Simulation summary

When a defect pair of a substitutional Mg impurity at the Al site and a vacant O site in α-Al2O3 (space group R-3c) (charge +1, atom: O with 3 Al at 1.80 to 1.95 Å and 1 Mg at 1.91 Å, 1.9 Å from the defect) is calculated with PBEsol ΔSCF on r2SCAN geometries (remark: such values missed their lab check), the binding-energy shift of the O 1s photoemission peak from its position in the defect-free material is -0.15 eV.
We ran LAK ΔSCF on r2SCAN geometries on an O atom (of a hydroxyl; neighbours Ga at 1.82 Å (which has 4 O), In at 2.13 Å (6 O); H at 1.010 Å; 1.01 Å from the defect) at interstitial H (charge +1; as a hydroxyl; nearest metals Ga at 2.3 Å, Ga at 2.3 Å, Zn at 2.4 Å, Zn at 2.5 Å and In at 2.6 Å) in amorphous phase of In-Ga-Zn-O with 2:2:1 cation stoichiometry (remark: a learned potential made the glass; includes a lasting rearrangement of the glass; without the cell's charged background, about 0.2 eV higher per unit of positive charge) and found that its XPS chemical shift ΔE_b of the O 1s level relative to its mean in the defect-free film is 1.11 eV.
When an O atom (bonded to 4 Al at 1.79 to 2.14 Å; 3.9 Å into the amorphous Al2O3 from the interface) in a stack of (001)Si/Al2O3 structure is calculated with r2SCAN ΔSCF on HSE06 geometries (remark: atoms' shifts narrowly missed their lab check; one small model of the interface), the O 1s binding energy shift relative to the average inside the amorphous Al2O3 is -0.30 eV.
When an O atom (of a hydroxyl; neighbours Ga at 1.92 Å (which has 5 O), In at 2.11 Å (6 O); H at 0.967 Å; 0.97 Å from the defect) at interstitial H (charge -1; as a hydroxyl; nearest metals Ga at 2.4 Å, In at 2.6 Å, In at 2.6 Å, Ga at 2.8 Å and In at 2.9 Å) in amorphous In-Ga oxide (In:Ga = 2:1) is calculated with r2SCAN ΔSCF (remark: a learned potential made the glass; metals trap two of the electrons, and in HSE06 such forms are almost never as stable as charge +1; without the cell's charged background, about 0.2 eV higher per unit of positive charge), the XPS chemical shift ΔE_b of the O 1s level relative to its mean in the defect-free film is 1.68 eV.
We ran PBEsol ΔSCF on HSE06 geometries on an O atom (bonded to 1 Si at 1.61 Å and 2 Hf at 2.17 to 2.21 Å; 0.5 Å into the amorphous HfO2 from the SiO2/HfO2 interface nearest the channel's lower face) in a stack of HfO2 on Si(001) with a nitrided SiO2 interfacial layer (remark: atoms' shifts narrowly missed their lab check; one small model of the interface; a final state kept from drawing electrons into an empty level; includes this model's interface dipole) and found that its O 1s core-level shift (CLS) from the average BE inside the amorphous SiO2 covering the channel's upper face is -0.15 eV, its ΔE_init(O 1s) relative to the mean binding energy inside the a-SiO2 on the channel's upper face is 0.25 eV and its core-hole screening component of the oxygen 1s XPS shift from the mean peak position inside the amorphous SiO2 covering the channel's top face is -0.40 eV.
When an O atom (neighbours Zn at 1.97 Å (which has 4 O), Zn at 2.00 Å (4 O), In at 2.08 Å (5 O), In at 2.37 Å (5 O); 2.54 Å from the defect) at an O vacancy holding two H (charge 0; as two H on metals; the missing O was bonded to 3 In and 1 Zn; nearest metals In at 2.1 Å, Zn at 2.1 Å, In at 2.2 Å, In at 2.6 Å and Zn at 2.9 Å) in In-Zn-O in the amorphous phase (In:Zn at. ratio 1:3) is calculated with HSE06 ΔSCF on r2SCAN geometries (remark: not checked against measurements; a learned potential made the glass), the XPS chemical shift ΔE_b of the O 1s level relative to its mean in the defect-free film is 0.04 eV.
We ran LAK ΔSCF on r2SCAN geometries on an O atom (neighbours Zn at 1.89 Å (which has 4 O), Zn at 1.98 Å (4 O), In at 2.08 Å (6 O), In at 2.32 Å (6 O)) in amorphous phase of In-Ga-Zn-O with 5:1:3 cation stoichiometry (defect-free, quenched sample 3) (remark: not checked against measurements; a learned potential made the glass) and found that its XPS chemical shift ΔE_b of the O 1s level relative to its mean in the defect-free film is -0.17 eV.
When a substitutional Ca impurity at the Sn site in rutile SnO2 (space group P4_2/mnm) (charge -2, atom: O with 2 Sn at 1.97 to 1.99 Å and 1 Ca at 2.25 Å, 2.2 Å from the defect) is calculated with PBEsol ΔSCF on r2SCAN geometries (remark: such values missed their lab check), the binding-energy shift of the O 1s photoemission peak from its position in the defect-free material is -1.53 eV.
When an O atom (in C2H4O; bonded to C, and to Si of the surface) of reacted MeCHO (inserted into a surface Si-O bond) on am-SiO2 with a surface F concentration of 4.1 at./nm² (coverage 0.69 per nm²) is calculated with PBEsol ΔSCF on r2SCAN+rVV10 geometries (remark: not checked against measurements; one small patch, and a learned potential made the glass; the surface is metastable, as it has a lower form; other products may be lower), the core-level O 1s binding-energy shift (relative to O bonded to C in gaseous MeCHO) is -0.08 eV.
We ran HSE06 ΔSCF on r2SCAN geometries on an O atom (neighbours Zn at 1.87 Å (which has 4 O), Zn at 1.89 Å (4 O), Zn at 2.01 Å (3 O), Zn at 2.16 Å (4 O); 2.58 Å from the defect) at an O vacancy holding one H (charge -1; as H on metal; the missing O was bonded to 2 Ga and 1 Zn; nearest metals Ga at 1.6 Å, Ga at 1.7 Å, Zn at 2.1 Å, Zn at 2.6 Å and Zn at 3.5 Å) in amorphous Ga-Zn oxide (Ga:Zn = 1:2) (remark: not checked against measurements; a learned potential made the glass; metals trap two of the electrons, and in HSE06 such forms are almost never as stable as charge +1; without the cell's charged background, about 0.2 eV higher per unit of positive charge) and found that its XPS chemical shift ΔE_b of the O 1s level relative to its mean in the defect-free film is -0.49 eV.
When an O atom (neighbours Zn at 1.95 Å (which has 4 O), Zn at 1.97 Å (4 O), In at 2.03 Å (5 O); 2.95 Å from the defect) at an O vacancy holding one H (charge -1; as H on metal; the missing O was bonded to 1 In, 1 Ga and 1 Zn; nearest metals Ga at 1.6 Å, In at 2.2 Å, Zn at 2.9 Å, In at 3.3 Å and In at 3.5 Å) in amorphous phase of In-Ga-Zn-O with 5:1:6 cation stoichiometry is calculated with r2SCAN ΔSCF (remark: not checked against measurements; a learned potential made the glass; it may ionize in a larger cell; metals trap two of the electrons, and in HSE06 such forms are almost never as stable as charge +1; without the cell's charged background, about 0.2 eV higher per unit of positive charge), the XPS chemical shift ΔE_b of the O 1s level relative to its mean in the defect-free film is -0.49 eV.
We ran HSE06 ΔSCF on r2SCAN geometries on the O atom (of those within 4 Å) whose 1s level changes most at interstitial H (charge -1) in In-Zn-O in the amorphous phase (In:Zn at. ratio 5:1) (remark: not checked against measurements; a learned potential made the glass; without the cell's charged background, about 0.2 eV higher per unit of positive charge; some sites include a lasting rearrangement of the glass; most sites probably have a lower form) and found that its O 1s core-level shift (CLS) averaged over 8 sites and referenced to the mean O binding energy in the defect-free film is -0.26 eV, its O 1s BE shift vs. the defect-free film's O mean (lowest of 8 sites) is -0.65 eV, its O 1s BE shift vs. the defect-free film's O mean (highest of 8 sites) is 0.16 eV, its O 1s BE shift vs. the defect-free film's O mean (average of the 3 sites with 3 In as bonded neighbors) is -0.50 eV and its O 1s core-level shift (CLS) from the mean O 1s binding energy of the defect-free film, averaged over the 3 sites with 3 In and 1 Zn nearest neighbours is -0.23 eV.
When a random atom in amorphous phase of In-Ga-Zn-O with 4:2:3 cation stoichiometry (defect-free) is calculated with r2SCAN ΔSCF (remark: not checked against measurements; a learned potential made the glass), the O 1s core-level shift (CLS) averaged over 48 sites and referenced to the mean O binding energy in the defect-free film is -0.06 eV, the O 1s BE shift vs. the defect-free film's O mean (lowest of 48 sites) is -0.73 eV, the O 1s BE shift vs. the defect-free film's O mean (highest of 48 sites) is 0.66 eV, the O 1s XPS BE shift variability between sites (1 SD, n = 48) is 0.35 eV, the O 1s core-level shift (CLS) from the mean O 1s binding energy of the defect-free film, averaged over the 4 sites with 2 In and 1 Ga nearest neighbours is 0.01 eV and the O 1s core-level shift (CLS) averaged over the 3 sites with 2 In, 1 Ga and 1 Zn as bonded neighbours, referenced to the mean O binding energy in the defect-free film is -0.24 eV.
When an O atom (neighbours Ga at 1.87 Å (which has 4 O), Ga at 1.88 Å (4 O), In at 2.20 Å (5 O)) in low-density amorphous InGaZnO4 (5.24 g/cm³) (defect-free, quenched sample 8) is calculated with LAK ΔSCF on r2SCAN geometries (remark: not checked against measurements; a learned potential made the glass), the XPS chemical shift ΔE_b of the O 1s level relative to its mean in the defect-free film is 0.65 eV.
When the mean line of the regular O atoms inside the amorphous HfO2 in a stack of HfO2 on InGa3Zn2O8 (both amorphous) is calculated with r2SCAN ΔSCF on HSE06 geometries (remark: one small model of the interface; includes this model's interface dipole), the O 1s binding energy shift relative to the average inside the amorphous InGa3Zn2O8 is -0.83 eV.
We ran r2SCAN ΔSCF on HSE06 geometries on an O atom (bonded to 1 Al at 1.76 Å and 3 Hf at 1.98 to 2.77 Å; 2.2 Å from the defect's centre; 0.3 Å into the amorphous HfO2 from the interface) at an O vacancy (charge 0; 0.5 Å into the amorphous Al2O3 from the interface) in a stack of HfO2 on Al2O3 (both amorphous) (remark: atoms' shifts narrowly missed their lab check; one small model of the interface) and found that its O 1s core-level shift relative to the same atom in the defect-free structure is -0.01 eV.
When an O atom (in CHOS; bonded to C) of reacted COS (turned into CHOS (with H from the slab, on Ru)) on Ru(0001), with a full layer of H in fcc hollows (coverage 0.99 per nm²) is calculated with RPBE ΔSCF on r2SCAN+rVV10 geometries (remark: not checked against measurements; other products may be lower; a charge-transfer final state, so the main line may lie higher), the O 1s core-level shift (CLS) from O bound to C in gas-phase COS after conversion to the vacuum scale by adding the adsorbate-free surface's work function is -4.17 eV.
When an O atom (in C7H12HfNO; bonded to H and Hf, and to Zr of the surface; accepting an H bond from O) of the adsorbed product of the step O-Hf(C5H5)(NMe2)2* + H2O → O-Hf(C5H5)(NMe2)(OH)* + HNMe2 (earlier: HfCp(NMe2)3 binds at O-H and loses NMe2 as HNMe2) on (-111)-oriented monoclinic ZrO2 after surface hydroxylation (4.5 × 10¹⁴ OH/cm² in bridging sites) (coverage 0.75 per nm²) is calculated with HSE06 ΔSCF on r2SCAN+rVV10 geometries (remark: not checked against measurements; the product may have lower forms), the O 1s BE shift from O with 2 bonded H neighbors in H2O vapor is -3.18 eV.
We ran r2SCAN ΔSCF on HSE06 geometries on an O atom (bonded to 2 Si at 1.60 to 1.61 Å with an angle of 148°; 5.7 Å into the amorphous SiO2 from the interface) in a stack of a-SiO2-coated a-InGaZnO4 (model structure 2) (remark: atoms' shifts narrowly missed their lab check; one small model of the interface; includes this model's interface dipole) and found that its O 1s binding energy shift relative to the average inside the amorphous InGaZnO4 is 1.85 eV.
When interstitial O next to interstitial O in β-Ga2O3 (space group C2/m) (charge 0, on the O site with 3 Ga at 1.84 to 1.94 Å, atom: O with 1 O at 1.47 Å and 1 Ga at 1.89 Å, part of the defect) is calculated with HSE06 ΔSCF on r2SCAN geometries (remark: such values missed their lab check), the O 1s XPS chemical shift vs. the mean of all oxygen sites in the defect-free crystal is 1.38 eV.
When an O atom (bonded to 4 Al at 1.82 to 2.14 Å; 4.6 Å from the defect's centre; 4.0 Å into the amorphous Al2O3 from the electrode's outer plane) at an O vacancy (1.9 Å into the amorphous Al2O3 from the electrode's outer plane) in a stack of amorphous Al2O3 between TiN(001) electrodes with 5.2 more O per nm² is calculated with LAK ΔSCF on r2SCAN geometries (remark: atoms' shifts narrowly missed their lab check; one small model of the interface; the stack has a lower, rebuilt form; the shift's zero is unsure by a few tenths of an eV), the shift in the oxygen 1s core-electron binding energy from its mean between 3 and 5.5 Å from the metal in defect-free amorphous Al2O3 is 0.84 eV.
We ran HSE06 ΔSCF on an O atom (bonded to 3 Al at 1.75 to 1.96 Å; 2.3 Å from the defect's centre; 5.4 Å into the amorphous Al2O3 from the interface) at an O vacancy (charge +2; 5.2 Å into the amorphous Al2O3 from the interface) in a stack of Al2O3 on InGa3Zn2O8 (both amorphous) (remark: atoms' shifts narrowly missed their lab check; one small model of the interface) and found that its O 1s core-level shift relative to the same atom in the defect-free structure is 0.97 eV.
We ran PBEsol ΔSCF on HSE06 geometries on an O atom (bonded to 3 Al at 1.86 to 1.91 Å; 2.4 Å from the defect's centre; 1.3 Å into the amorphous Al2O3 from the interface at the N face (000-1) of Al0.25Ga0.75N) at an O vacancy (charge +2; 3.2 Å into the amorphous Al2O3 from the interface at the N face (000-1) of Al0.25Ga0.75N) in a stack of Al2O3 on Al0.25Ga0.75N(0001) (remark: atoms' shifts narrowly missed their lab check; one small model of the interface; the glass has partly ordered; includes a wider rearrangement of the stack; atoms move off their sites; not converged with the cell's size) and found that its ΔBE(O 1s) vs. the interior mean of defect-free amorphous Al2O3 is 0.95 eV and its O 1s ΔBE (initial-state part, ref. mean BE inside a-Al2O3 without the defect) is 1.27 eV.
We ran PBEsol ΔSCF on r2SCAN geometries on S on O's site next to interstitial H in wurtzite ZnO (space group P63mc) (charge +1, atom: O with 1 H at 0.98 Å and 3 Zn at 2.03 to 2.07 Å, 1.0 Å from the defect) (remark: such values missed their lab check) and found that its binding-energy shift of the O 1s photoemission peak from its position in the defect-free material is 1.88 eV.